First-principles data

crystal; space group; system; method; theoretical band gap [eV]; expt.
Nb2FeMn; Fm-3m; -; HSE06; 0.00; -
magnesium indium selenide; P-42m; -; HSE06; 2.03; -
PbSi3CGe3; Amm2; under biaxial strain of +2.25% in the (010) plane; HSE06; 0.00; -
ordered Hf0.5Zr0.5RuSb; P-4m2; -; HSEsol; 0.00; -
Sr3Fe2O5; Immm; pressurized to 6 GPa; PBEsol; 0.00; -
SnCSi; Imm2; -; LDA+SOC; 0.00; -
trizirconium tetranitride; R-3m; -; evGW0@r²SCAN; 1.55; Zr3N4 (cubic (c-Zr3N4), I-43d): band gap = 1.6 eV
ScAg2Ga; P4/mmm; -; r2SCAN; 0.00; -
SrBaBr2; R-3m; -; PBEsol; 0.00; -
LaTa2Ir2; Fmmm; -; HISS; 0.00; -
ordered SnMoS0.5Se3.5; P3m1; -; rVV10; 0.00; -
Cd4SeTe3; Amm2; -; HSE06; 1.22; -
TaZrCN; P6_3mc; -; AM05; 0.00; -
calcium silicon nitride; I-42d; -; HSE06; 5.36; CaSiN2 (orthorhombic, Pbca): optical gap = 4.16 eV (powder, diffuse reflection spectrum)
ZrPtGa; P6_3/mmc; +0.75% [11-20] uniaxial strain; HSE06; 0.00; -
WRu; P4/nmm; -; PBEsol; 0.00; WRu (phase not stated): band gap = 0 eV (a metal, no gap)
rubidium bromide; P6_3/mmc; -; r2SCAN; 4.54; RbBr (rocksalt, Fm-3m): band gap = 7.4 eV
ordered In0.5Al0.5Sb; R3m; -; DD-RSH-CAM; 0.80; -
B3PAsSb; Cm; -0.8% [100] uniaxial strain; HSE06; 1.34; -
GaPbIO6; P312; +1% biaxial strain in the (0001) plane; GW (G₀W₀@HSE06); 4.31; -
Ba2MnO2Cl2; I4/mmm; same cell size and shape as Sr2MnO2Cl2; PBEsol+SOC; 0.00; -
NbNiIrPt; Pmmm; -; HSE06; 0.00; -
TiPd; P4/nmm; same cell size and shape as TiAg; optB88-vdW; 0.00; -
RuSn2; I4/mcm; under biaxial strain of +1% in the (110) plane; WC; 0.00; -
LaY3PSbBi2; Pm; -; r2SCAN; 0.00; -
LuCoH6; R-3m; +1.5% biaxial strain in the (0001) plane; HSE06; 2.28; -
caesium hexachloroniobate(V); R-3; pressurized to 6 GPa; DD-PBE0+SOC; 3.76; -
ordered Si0.5Ge0.25Sn0.25; P3m1; under biaxial strain of -2% in the (10-10) plane; HISS+SOC; 0.00; -
ordered Al0.75Ga0.25As0.5Sb0.5; C2; -; B3PW91; 2.06; -
ordered Sn0.5Si0.5Pb3; P3m1; -; HSEsol; 0.00; -
SnZnS2; C2; -; WC; 0.41; -
SnSi4Ge; Cm; -; LDA; 0.00; -